Relaxed structures from a DFT study of Mo(PF3) adsorbed on Si-terminated Mo5Si3(110)

They can include metastable forms and reference structures, such as a clean host or a free molecule. Learned potentials proposed many of the starting structures, and made any amorphous part.

A slab (F3Mo31PSi24), relaxed in rev-vdW-DF2 with the first 21 atoms held:
59
Lattice="10.0396 0 0 -0.743 10.012 0 0 0 25" pbc="T T F"
Si 9.141 0.834 6
Si 7.344 2.503 6
Si 5.547 4.172 6
Si 3.75 5.84 6
Si 1.953 7.509 6
Si 0.156 9.178 6
Mo 6.842 0.161 7.01
Mo 1.4 1.508 7.01
Mo 3.248 3.498 7.01
Mo 7.846 4.845 7.01
Mo -0.346 6.835 7.01
Mo 4.251 8.183 7.01
Si 4.121 0.834 7.129
Si 0.527 4.172 7.129
Si 6.973 7.509 7.129
Mo 8.93 2.409 8.058
Mo 5.758 2.597 8.058
Mo 5.335 5.746 8.058
Mo 2.164 5.935 8.058
Mo 1.741 9.083 8.058
Mo 8.61 9.272 8.058
Mo 4.999 0.013 9.435
Si 0.773 0.831 9.376
Si 7.457 0.821 9.373
Mo 3.24 1.645 9.43
Mo 1.417 3.349 9.436
Si 3.87 4.178 9.39
Si 7.211 4.173 9.378
Mo -0.359 4.993 9.432
Mo 7.85 6.688 9.43
Si 0.295 7.499 9.392
Si 3.625 7.513 9.365
Mo 6.089 8.32 9.434
Mo 8.91 2.386 10.718
Mo 5.724 2.589 10.726
Mo 2.199 5.944 10.709
Mo 8.598 9.238 10.72
Mo 5.364 5.76 10.761
Mo 1.744 9.121 10.751
Mo 6.854 0.172 11.742
Mo 1.432 1.507 11.738
Mo 7.864 4.872 11.733
Mo 4.26 8.187 11.711
Mo 3.236 3.438 11.752
Si 0.469 4.117 11.768
Mo -0.369 6.831 11.75
Si 4.14 0.821 11.857
Si 6.965 7.519 11.857
Si 9.143 0.828 12.756
Si 7.339 2.502 12.758
Si 5.565 4.157 12.768
Si 3.793 5.862 12.848
Si 1.986 7.567 12.815
Si 0.124 9.172 12.774
Mo 1.56 5.256 13.54
P 2.22 3.641 15.161
F 1.42 2.278 15.314
F 3.675 3.031 15.289
F 2.098 4.115 16.678

A slab (F3Mo31PSi24), relaxed in rev-vdW-DF2 with the first 21 atoms held:
59
Lattice="10.0396 0 0 -0.743 10.012 0 0 0 25" pbc="T T F"
Si 9.141 0.834 6
Si 7.344 2.503 6
Si 5.547 4.172 6
Si 3.75 5.84 6
Si 1.953 7.509 6
Si 0.156 9.178 6
Mo 6.842 0.161 7.01
Mo 1.4 1.508 7.01
Mo 3.248 3.498 7.01
Mo 7.846 4.845 7.01
Mo -0.346 6.835 7.01
Mo 4.251 8.183 7.01
Si 4.121 0.834 7.129
Si 0.527 4.172 7.129
Si 6.973 7.509 7.129
Mo 8.93 2.409 8.058
Mo 5.758 2.597 8.058
Mo 5.335 5.746 8.058
Mo 2.164 5.935 8.058
Mo 1.741 9.083 8.058
Mo 8.61 9.272 8.058
Mo 4.995 0.013 9.434
Si 0.776 0.825 9.378
Si 7.456 0.822 9.373
Mo 3.238 1.649 9.43
Mo 1.412 3.348 9.432
Si 3.863 4.187 9.392
Si 7.217 4.17 9.376
Mo -0.359 4.998 9.436
Mo 7.846 6.69 9.431
Si 0.287 7.506 9.39
Si 3.63 7.508 9.365
Mo 6.089 8.324 9.435
Mo 8.909 2.387 10.719
Mo 5.724 2.583 10.72
Mo 2.171 5.97 10.709
Mo 8.604 9.238 10.725
Mo 5.372 5.752 10.751
Mo 1.752 9.113 10.76
Mo 6.853 0.172 11.742
Mo 1.426 1.528 11.733
Mo 7.842 4.876 11.738
Mo 4.255 8.191 11.711
Mo 3.245 3.474 11.75
Si 0.478 4.109 11.767
Mo -0.405 6.819 11.752
Si 4.132 0.828 11.857
Si 6.958 7.526 11.857
Si 9.14 0.829 12.758
Si 7.336 2.504 12.755
Si 5.544 4.14 12.774
Si 3.804 5.876 12.815
Si 1.973 7.555 12.847
Si 0.139 9.194 12.768
Mo 1.528 5.285 13.54
P -0.135 5.823 15.158
F 8.592 4.94 15.293
F 9.207 7.237 15.299
F 0.339 5.713 16.676

A slab (F3Mo31PSi24), relaxed in rev-vdW-DF2 with the first 21 atoms held:
59
Lattice="10.0396 0 0 -0.743 10.012 0 0 0 25" pbc="T T F"
Si 9.141 0.834 6
Si 7.344 2.503 6
Si 5.547 4.172 6
Si 3.75 5.84 6
Si 1.953 7.509 6
Si 0.156 9.178 6
Mo 6.842 0.161 7.01
Mo 1.4 1.508 7.01
Mo 3.248 3.498 7.01
Mo 7.846 4.845 7.01
Mo -0.346 6.835 7.01
Mo 4.251 8.183 7.01
Si 4.121 0.834 7.129
Si 0.527 4.172 7.129
Si 6.973 7.509 7.129
Mo 8.93 2.409 8.058
Mo 5.758 2.597 8.058
Mo 5.335 5.746 8.058
Mo 2.164 5.935 8.058
Mo 1.741 9.083 8.058
Mo 8.61 9.272 8.058
Mo 5 0.017 9.429
Si 0.766 0.846 9.401
Si 7.462 0.828 9.368
Mo 3.244 1.657 9.432
Mo 1.416 3.352 9.422
Si 3.879 4.176 9.377
Si 7.233 4.165 9.4
Mo -0.356 4.997 9.422
Mo 7.858 6.695 9.432
Si 0.283 7.515 9.377
Si 3.638 7.522 9.369
Mo 6.093 8.325 9.429
Mo 8.903 2.38 10.715
Mo 5.721 2.589 10.748
Mo 5.371 5.754 10.721
Mo 2.193 5.966 10.717
Mo 1.747 9.119 10.721
Mo 8.604 9.235 10.749
Mo 6.82 0.136 11.715
Mo 3.241 3.484 11.734
Si 0.602 4.253 11.743
Mo -0.36 6.827 11.735
Mo 4.246 8.177 11.736
Mo 1.403 1.556 11.784
Mo 7.892 4.852 11.785
Si 4.112 0.832 11.852
Si 6.971 7.499 11.852
Si 9.074 0.737 12.843
Si 7.251 2.428 12.84
Si 5.56 4.205 12.773
Si 3.762 5.842 12.762
Si 1.954 7.522 12.762
Si 0.188 9.193 12.772
Mo 9.5 3.026 13.501
P 8.754 2.267 15.642
F 7.704 1.099 15.84
F 8.052 3.318 16.601
F 9.839 1.72 16.662

A slab (F3Mo31PSi24), relaxed in rev-vdW-DF2 with the first 21 atoms held:
59
Lattice="10.0396 0 0 -0.743 10.012 0 0 0 25" pbc="T T F"
Si 9.141 0.834 6
Si 7.344 2.503 6
Si 5.547 4.172 6
Si 3.75 5.84 6
Si 1.953 7.509 6
Si 0.156 9.178 6
Mo 6.842 0.161 7.01
Mo 1.4 1.508 7.01
Mo 3.248 3.498 7.01
Mo 7.846 4.845 7.01
Mo -0.346 6.835 7.01
Mo 4.251 8.183 7.01
Si 4.121 0.834 7.129
Si 0.527 4.172 7.129
Si 6.973 7.509 7.129
Mo 8.93 2.409 8.058
Mo 5.758 2.597 8.058
Mo 5.335 5.746 8.058
Mo 2.164 5.935 8.058
Mo 1.741 9.083 8.058
Mo 8.61 9.272 8.058
Mo 4.999 0.013 9.435
Si 0.773 0.831 9.376
Si 7.457 0.821 9.373
Mo 3.24 1.645 9.431
Mo 1.416 3.349 9.436
Si 3.869 4.179 9.391
Si 7.211 4.173 9.378
Mo -0.359 4.993 9.433
Mo 7.85 6.688 9.43
Si 0.295 7.499 9.392
Si 3.625 7.513 9.365
Mo 6.089 8.32 9.434
Mo 8.91 2.386 10.719
Mo 5.725 2.59 10.725
Mo 2.199 5.945 10.709
Mo 8.598 9.237 10.719
Mo 5.364 5.76 10.76
Mo 1.744 9.121 10.751
Mo 6.853 0.172 11.742
Mo 1.432 1.507 11.738
Mo 7.863 4.872 11.733
Mo 4.26 8.187 11.71
Mo 3.235 3.439 11.753
Si 0.469 4.117 11.767
Mo -0.369 6.83 11.75
Si 4.14 0.821 11.856
Si 6.965 7.519 11.858
Si 9.142 0.826 12.755
Si 7.339 2.501 12.759
Si 5.564 4.156 12.767
Si 3.792 5.863 12.847
Si 1.985 7.569 12.815
Si 0.123 9.172 12.773
Mo 1.559 5.257 13.539
P 2.21 3.632 15.153
F 1.4 2.274 15.294
F 3.661 3.011 15.281
F 2.087 4.097 16.673

A slab (F3Mo31PSi24), relaxed in rev-vdW-DF2 with the first 21 atoms held:
59
Lattice="10.0396 0 0 -0.743 10.012 0 0 0 25" pbc="T T F"
Si 9.141 0.834 6
Si 7.344 2.503 6
Si 5.547 4.172 6
Si 3.75 5.84 6
Si 1.953 7.509 6
Si 0.156 9.178 6
Mo 6.842 0.161 7.01
Mo 1.4 1.508 7.01
Mo 3.248 3.498 7.01
Mo 7.846 4.845 7.01
Mo -0.346 6.835 7.01
Mo 4.251 8.183 7.01
Si 4.121 0.834 7.129
Si 0.527 4.172 7.129
Si 6.973 7.509 7.129
Mo 8.93 2.409 8.058
Mo 5.758 2.597 8.058
Mo 5.335 5.746 8.058
Mo 2.164 5.935 8.058
Mo 1.741 9.083 8.058
Mo 8.61 9.272 8.058
Mo 5.015 0.004 9.417
Si 0.785 0.82 9.396
Si 7.48 0.832 9.376
Mo 3.233 1.653 9.433
Mo 1.415 3.354 9.444
Si 3.86 4.164 9.41
Si 7.236 4.176 9.37
Mo -0.348 4.996 9.418
Mo 7.853 6.685 9.429
Si 0.271 7.513 9.37
Si 3.619 7.512 9.398
Mo 6.097 8.326 9.43
Mo 8.965 2.415 10.732
Mo 5.777 2.639 10.722
Mo 5.327 5.759 10.731
Mo 1.733 9.064 10.728
Mo 8.582 9.26 10.749
Mo 2.176 5.905 10.762
Mo 6.843 0.135 11.732
Si 4.211 0.882 11.716
Mo 7.861 4.84 11.733
Mo -0.352 6.812 11.716
Mo 1.39 1.498 11.77
Si 0.512 4.198 11.812
Si 6.981 7.491 11.839
Mo 4.289 8.226 11.769
Mo 3.234 3.494 11.993
Si 9.147 0.858 12.787
Si 7.342 2.491 12.755
Si 5.602 4.192 12.776
Si 3.787 5.894 12.794
Si 0.087 9.108 12.835
Si 1.923 7.452 12.852
Mo 2.318 9.776 13.454
P 2.765 3.024 14.2
F 3.148 1.49 14.897
F 1.332 3.072 14.882
F 3.506 3.756 15.407
